Simulation summary

Q: What does r²SCAN+rVV10//rev-vdW-DF2 give for the reaction Ru(Me-amd)2(CO)2(g) + Al(C2H5)3(g) → RuAl(s) + 5 C2H4(g) + 4 HCN(g) + 2 CO(g) + 9/2 H2(g) (Me-amd: N,N'-dimethylacetamidinate) (remark: this method missed its lab check, putting depositions too far uphill)?
A: The ΔE_rxn (electronic) is 12.36 eV, the reaction free energy ΔG(T = 200 °C, pi = 1 bar for each gas) is 1.71 eV, the reaction free energy ΔG(T = 300 °C, pi = 1 bar for each gas) is -0.16 eV and the reaction free energy ΔG(T = 400 °C, pi = 1 bar for each gas) is -2.03 eV.

Q: What does rev-vdW-DF2 give for the reaction MoCp(CO)2(NO)(g) + 11/16 CH3CH2OH(g) → Mo(s) + 7/8 CpH(g) + 1/8 CH2CHCCH(g) + 11/16 CH3CHO(g) + 3/2 CO2(g) + 5/8 HCN(g) + 3/16 N2(g) (remark: this method missed its lab check, putting depositions too far uphill)?
A: The ΔE_rxn (electronic) is 0.24 eV, the reaction free energy ΔG(T = 200 °C, pi = 1 bar for each gas) is -1.46 eV, the reaction free energy ΔG(T = 300 °C, pi = 1 bar for each gas) is -1.78 eV and the reaction free energy ΔG(T = 400 °C, pi = 1 bar for each gas) is -2.10 eV.

Task: estimate the rev-vdW-DF2 result for the reaction of Co(CO)3(NO)(g) with 2 SiH2I2(g) to give CoSi2(s), 3 CO(g), NO(g) and 4 HI(g) (remark: this method missed its lab check, putting depositions too far uphill).
Answer: ΔE_rxn (electronic) 4.74 eV, reaction free energy ΔG(T = 200 °C, pi = 1 bar for each gas) 1.33 eV, reaction free energy ΔG(T = 300 °C, pi = 1 bar for each gas) 0.70 eV and reaction free energy ΔG(T = 400 °C, pi = 1 bar for each gas) 0.07 eV

Q: What does RPBE//rev-vdW-DF2 give for 6 Al(CH3)3(g) + ZrI4(g) → ZrAl2(s) + 4 Al(CH3)2I(g) + 10 CH3(g) (remark: this method missed its lab check, putting depositions too far uphill)?
A: The ΔE_rxn (electronic) is 15.94 eV, the reaction free energy ΔG(T = 200 °C, pi = 1 bar for each gas) is 10.64 eV, the reaction free energy ΔG(T = 300 °C, pi = 1 bar for each gas) is 9.70 eV and the reaction free energy ΔG(T = 400 °C, pi = 1 bar for each gas) is 8.78 eV.

Q: What does rev-vdW-DF2 give for the reaction 5 Mo(CO)6(g) + 3/2 Si2H6(g) → Mo5Si3(s) + 30 CO(g) + 9/2 H2(g) (remark: this method missed its lab check, putting depositions too far uphill)?
A: The ΔE_rxn (electronic) is 21.57 eV, the reaction free energy ΔG(T = 200 °C, pi = 1 bar for each gas) is 1.31 eV, the reaction free energy ΔG(T = 300 °C, pi = 1 bar for each gas) is -2.53 eV and the reaction free energy ΔG(T = 400 °C, pi = 1 bar for each gas) is -6.33 eV.

Task: estimate the rev-vdW-DF2 result for the reaction Ru(CH2CHCHCH2)(PhEt)(g) + 6 N2H4(g) → Ru(s) + 12 HCN(g) + 14 H2(g) (PhEt: ethylbenzene) (remark: this method missed its lab check, putting depositions too far uphill).
Answer: ΔE_rxn (electronic) 14.07 eV, reaction free energy ΔG(T = 200 °C, pi = 1 bar for each gas) -2.52 eV, reaction free energy ΔG(T = 300 °C, pi = 1 bar for each gas) -5.18 eV and reaction free energy ΔG(T = 400 °C, pi = 1 bar for each gas) -7.88 eV

Q: What does optB88-vdW//rev-vdW-DF2 give for the reaction Mo(PF3)6(g) + 2 SiH3N(CH3)2(g) → MoSi2(s) + 6 PF3(g) + 2 CH3NCH2(g) + 4 H2(g) (remark: this method missed its lab check, putting depositions too far uphill)?
A: The ΔE_rxn (electronic) is 4.72 eV, the reaction free energy ΔG(T = 200 °C, pi = 1 bar for each gas) is -2.42 eV, the reaction free energy ΔG(T = 300 °C, pi = 1 bar for each gas) is -3.72 eV and the reaction free energy ΔG(T = 400 °C, pi = 1 bar for each gas) is -5.01 eV.

Q: What does rev-vdW-DF2 give for the reaction Cu(hfac)(cod)(g) + 18/5 H2O(g) → Cu(s) + cod(g) + 14/5 CO2(g) + 11/10 C2H2(g) + 6 HF(g) (cod: 1,5-cyclooctadiene, hfac: hexafluoroacetylacetonate) (remark: this method missed its lab check, putting depositions too far uphill)?
A: The ΔE_rxn (electronic) is 0.74 eV, the reaction free energy ΔG(T = 200 °C, pi = 1 bar for each gas) is -4.16 eV, the reaction free energy ΔG(T = 300 °C, pi = 1 bar for each gas) is -5.09 eV and the reaction free energy ΔG(T = 400 °C, pi = 1 bar for each gas) is -6.03 eV.

Task: estimate the optB88-vdW//rev-vdW-DF2 result for the reaction W(CH3)6(g) + (CH3)2NNH2(g) → W(s) + CH3NCH2(g) + HCN(g) + 5 CH4(g) (remark: this method missed its lab check, putting depositions too far uphill).
Answer: ΔE_rxn (electronic) -4.23 eV, reaction free energy ΔG(T = 200 °C, pi = 1 bar for each gas) -7.73 eV, reaction free energy ΔG(T = 300 °C, pi = 1 bar for each gas) -8.40 eV and reaction free energy ΔG(T = 400 °C, pi = 1 bar for each gas) -9.06 eV

Task: estimate the optB88-vdW//rev-vdW-DF2 result for the reaction 11/3 Ni2Al3(s) + Ni(CO)4(g) → 4/3 Al2O3(s) + 25/3 NiAl(s) + 4 C(s) (remark: this method missed its lab check, putting depositions too far uphill).
Answer: ΔE_rxn (electronic) -15.70 eV, reaction free energy ΔG(T = 200 °C, pi = 1 bar for each gas) -13.98 eV, reaction free energy ΔG(T = 300 °C, pi = 1 bar for each gas) -13.65 eV and reaction free energy ΔG(T = 400 °C, pi = 1 bar for each gas) -13.30 eV

Q: What does optB88-vdW//rev-vdW-DF2 give for the formation of solid Rh and gaseous 4 PF3 + 1/2 O2 + 1/2 H2O from gas-phase RhH(PF3)4 + 1/2 O3 (remark: this method missed its lab check, putting depositions too far uphill)?
A: The ΔE_rxn (electronic) is -0.03 eV, the reaction free energy ΔG(T = 200 °C, pi = 1 bar for each gas) is -2.81 eV, the reaction free energy ΔG(T = 300 °C, pi = 1 bar for each gas) is -3.35 eV and the reaction free energy ΔG(T = 400 °C, pi = 1 bar for each gas) is -3.88 eV.

Q: What does rev-vdW-DF2 give for the reaction Ni(EtCp)2(g) + Al(CH3)3(g) → NiAl(s) + 2 cyclo[C(CHCH3)CHCHCHCH](g) + 3/2 C2H4(g) + 5/2 H2(g) (remark: this method missed its lab check, putting depositions too far uphill)?
A: The ΔE_rxn (electronic) is 1.64 eV, the reaction free energy ΔG(T = 200 °C, pi = 1 bar for each gas) is -1.21 eV, the reaction free energy ΔG(T = 300 °C, pi = 1 bar for each gas) is -1.69 eV and the reaction free energy ΔG(T = 400 °C, pi = 1 bar for each gas) is -2.18 eV.

Q: What does RPBE//rev-vdW-DF2 give for the reaction Ni(EtCp)2(g) + 5/3 (CH3)2NNH2(g) → Ni(s) + 7 C2H4(g) + 10/3 HCN(g) (remark: this method missed its lab check, putting depositions too far uphill)?
A: The ΔE_rxn (electronic) is 4.12 eV, the reaction free energy ΔG(T = 200 °C, pi = 1 bar for each gas) is -2.61 eV, the reaction free energy ΔG(T = 300 °C, pi = 1 bar for each gas) is -3.85 eV and the reaction free energy ΔG(T = 400 °C, pi = 1 bar for each gas) is -5.08 eV.

Task: estimate the r²SCAN+rVV10//rev-vdW-DF2 result for the reaction NiCp(NO)(g) + 2 SiH3N(CH3)2(g) → NiSi2(s) + 3/5 CpH(g) + C2H2(g) + 3 HCN(g) + CO(g) + 36/5 H2(g) (remark: this method missed its lab check, putting depositions too far uphill).
Answer: ΔE_rxn (electronic) 7.26 eV, reaction free energy ΔG(T = 200 °C, pi = 1 bar for each gas) -0.30 eV, reaction free energy ΔG(T = 300 °C, pi = 1 bar for each gas) -1.59 eV and reaction free energy ΔG(T = 400 °C, pi = 1 bar for each gas) -2.90 eV

Q: What does optB88-vdW//rev-vdW-DF2 give for the reaction Cu(hfac)(cod)(g) + 2 Al(C2H5)3(g) → CuAl(s) + Al(C2H5)2(hfac)(g) + cod(g) + 2 C2H4(g) + 2 C2H6(g) (cod: 1,5-cyclooctadiene, hfac: hexafluoroacetylacetonate) (remark: this method missed its lab check, putting depositions too far uphill)?
A: The ΔE_rxn (electronic) is -2.04 eV, the reaction free energy ΔG(T = 200 °C, pi = 1 bar for each gas) is -3.86 eV, the reaction free energy ΔG(T = 300 °C, pi = 1 bar for each gas) is -4.22 eV and the reaction free energy ΔG(T = 400 °C, pi = 1 bar for each gas) is -4.57 eV.

Task: estimate the RPBE//rev-vdW-DF2 result for the reaction 67/5 CuAl(s) + Cu(P(CH3)3)Cp(g) → 8/5 Cu9Al4(s) + 3/2 Al4C3(s) + AlP(s) + 7/2 CH4(g) (remark: this method missed its lab check, putting depositions too far uphill).
Answer: ΔE_rxn (electronic) -3.46 eV, reaction free energy ΔG(T = 200 °C, pi = 1 bar for each gas) -4.85 eV, reaction free energy ΔG(T = 300 °C, pi = 1 bar for each gas) -5.08 eV and reaction free energy ΔG(T = 400 °C, pi = 1 bar for each gas) -5.31 eV